When Ga₅As₂Sb₃ (No. 160) ((0001)-plane biaxial strain: -0.75%) is calculated with CHGNet 0.3.0 (machine-learned potential), the energy relative to the unstrained cell is 0.485 meV/atom and the mean in-plane stress, positive in tension is -0.307 GPa.
We ran PET-OMAD-S+D3(BJ) (machine-learned potential) on thoreaulite (Ta₂SnO₆) (uniaxial strain ε = -1% along [010]) and found that its energy relative to the unstrained cell is 0.531 meV/atom and its uniaxial stress, positive in tension is -1.348 GPa.
We ran PET-OMat-S (machine-learned potential) on AuIn₂SnBi (No. 156) ((0001)-plane biaxial strain: -1.5%) and found that its energy relative to the unstrained cell is 1.902 meV/atom and its mean in-plane stress, positive in tension is -0.713 GPa.
We ran rVV10 on C₇H₄Cl₂O (No. 4) ((001)-plane biaxial strain: -1.5%) and found that its energy relative to the unstrained cell is 0.228 meV/atom and its mean in-plane stress, positive in tension is -0.242 GPa.
We ran PET-OMat-S (machine-learned potential) on L12 CoPt₃ (+2% (110) biaxial strain, out-of-plane dimension fixed) and found that its energy relative to the unstrained cell is 17.07 meV/atom and its mean in-plane stress, positive in tension is 8.997 GPa.
When Ni₃Pt₄Cu (No. 123) (uniaxial strain ε = +2% along [001]) is calculated with EAM (force field), the energy relative to the unstrained cell is 1.154 meV/atom and the uniaxial stress, positive in tension is 1.516 GPa.
When Ba₃Be₃As₂PH₃ (No. 146) (+2.4% (101̄0) biaxial strain, out-of-plane dimension fixed) is calculated with PET-OMAD-S (machine-learned potential), the energy relative to the unstrained cell is 8.074 meV/atom and the mean in-plane stress, positive in tension is 2.897 GPa.
We ran MACE-MPA-0 (machine-learned potential) on LaPtAlGe (No. 63) (uniaxial strain ε = +2% along [010]) and found that its energy relative to the unstrained cell is 2.107 meV/atom and its uniaxial stress, positive in tension is 1.553 GPa.
We ran EAM (force field) on Ta₅W₃ (No. 123) (uniaxial strain ε = -0.8% along [001]) and found that its energy relative to the unstrained cell is 0.688 meV/atom and its uniaxial stress, positive in tension is -1.605 GPa.
We ran OFR2 on alpha-GeTe (R3m) (+3% shear strain between [1-100] and [11-20]) and found that its energy relative to the unstrained cell is 3.395 meV/atom and its shear stress is 1.279 GPa.
When Pt2Ag5Au5 (Pmmm) (-1% uniaxial strain along [010]) is calculated with MACE-MPA-0 (machine-learned potential), the energy relative to the unstrained cell is 0.308 meV/atom and the uniaxial stress, positive in tension is -0.557 GPa.
When Mg₅NiIn (No. 123) ((001)-plane biaxial strain: +0.75%) is calculated with DFT (PBEsol) (remark: doubtful), the energy relative to the unstrained cell is 0.223 meV/atom.
We ran r2SCAN+D3(BJ) on CuAu-type copper indium sulfide (+1.6% (001) biaxial strain, out-of-plane dimension fixed) and found that its energy relative to the unstrained cell is 4.708 meV/atom and its mean in-plane stress, positive in tension is 2.502 GPa.
We ran PET-OMat-S (machine-learned potential) on D019 WCo₃ (No. 194) ((0001)-plane biaxial strain: +1.2%) and found that its energy relative to the unstrained cell is 5.353 meV/atom and its mean in-plane stress, positive in tension is 6.118 GPa.
When HgCdSTe (No. 160) ((0001)-plane biaxial strain: -2%) is calculated with rev-vdW-DF2, the energy relative to the unstrained cell is 5.538 meV/atom and the mean in-plane stress, positive in tension is -1.431 GPa.
We ran PET-OMAD-S (machine-learned potential) on chalcopyrite-type zinc germanium phosphide (uniaxial strain ε = +1% along [110]) and found that its energy relative to the unstrained cell is 0.764 meV/atom and its uniaxial stress, positive in tension is 1.244 GPa.
We ran PET-OMat-S (machine-learned potential) on Co₃CuAl₃ (No. 160) (uniaxial strain ε = -1.5% along [0001]) and found that its energy relative to the unstrained cell is 2.201 meV/atom and its uniaxial stress, positive in tension is -3.662 GPa.
We ran PET-OMat-S (machine-learned potential) on NiTi (No. 157) (uniaxially strained by +2% along [0001], zero transverse strain) and found that its energy relative to the unstrained cell is 2.871 meV/atom and its uniaxial stress, positive in tension is 3.339 GPa.
We ran PET-MAD-S 1.6 (machine-learned potential) on silver aluminum selenide (AgAlSe₂) (No. 115) ((001)-plane biaxial strain: -1.5%) and found that its energy relative to the unstrained cell is 2.469 meV/atom and its mean in-plane stress, positive in tension is -1.085 GPa.
We ran PET-OMat-S (machine-learned potential) on In₃GaAl₄SbAs₇ (No. 6) ((100)-plane biaxial strain: +3.6%) and found that its energy relative to the unstrained cell is 19.74 meV/atom and its mean in-plane stress, positive in tension is 3.218 GPa.
We ran HSE06 hybrid DFT on Sc₂PdSi₂ (No. 12) (uniaxially strained by +2.4% along [001], zero transverse strain) and found that its energy relative to the unstrained cell is 6.087 meV/atom and its uniaxial stress, positive in tension is 4.596 GPa.
We ran SevenNet-0 (machine-learned potential) on Sn₅STe₄ (No. 166) ((101̄0)-plane biaxial strain: +2%) and found that its energy relative to the unstrained cell is 3.788 meV/atom and its mean in-plane stress, positive in tension is 1.035 GPa.
We ran AM05 on rock-salt tin selenide (+2.25% (111) biaxial strain, out-of-plane dimension fixed) and found that its energy relative to the unstrained cell is 9.848 meV/atom and its mean in-plane stress, positive in tension is 2.499 GPa.
When NbPtCu4 (F-43m) (+3.6% biaxial strain in the (001) plane) is calculated with r2SCAN meta-GGA (remark: doubtful), the energy relative to the unstrained cell is 31.50 meV/atom.
We ran DFT (PBEsol) on Pb₇SSe₄Te₂ (No. 166) (uniaxial strain ε = +0.8% along [112̄0]) and found that its energy relative to the unstrained cell is 0.304 meV/atom and its uniaxial stress, positive in tension is 0.434 GPa.
We ran PET-OMat-S (machine-learned potential) on BaCaRh₄In₂ (No. 10) (+3.6% (001) biaxial strain, out-of-plane dimension fixed) and found that its energy relative to the unstrained cell is 26.63 meV/atom and its mean in-plane stress, positive in tension is 4.464 GPa.
We ran PET-MAD-S 1.6 (machine-learned potential) on Ti₂CuAl₂ (No. 107) ((001)-plane biaxial strain: -1%) and found that its energy relative to the unstrained cell is 1.301 meV/atom and its mean in-plane stress, positive in tension is -1.464 GPa.
When Ni₂Pd₄Ge₃ (No. 38) ((001)-plane biaxial strain: -2%) is calculated with MACE-MPA-0 (machine-learned potential), the energy relative to the unstrained cell is 3.542 meV/atom and the mean in-plane stress, positive in tension is -1.822 GPa.
When Sc₄Se₃Te₃ (No. 166) (+1.5% (0001) biaxial strain, out-of-plane dimension fixed) is calculated with SevenNet-0+D3(BJ) (machine-learned potential), the energy relative to the unstrained cell is 2.979 meV/atom and the mean in-plane stress, positive in tension is 1.224 GPa.
When K₅AgO₂Se (No. 123) (uniaxial strain ε = +1% along [001]) is calculated with r2SCAN meta-GGA, the energy relative to the unstrained cell is 0.487 meV/atom and the uniaxial stress, positive in tension is 0.527 GPa.
We ran DFT (PBEsol) on wolframite indium tantalate (No. 13) (shear strain of +1.5% between the [100] and [010] directions) and found that its energy relative to the unstrained cell is 0.624 meV/atom and its shear stress is 1.107 GPa.
When BaSrIrMg (No. 160) (+2.4% (0001) biaxial strain, out-of-plane dimension fixed) is calculated with MACE-MPA-0 (machine-learned potential), the energy relative to the unstrained cell is 9.985 meV/atom and the mean in-plane stress, positive in tension is 1.697 GPa.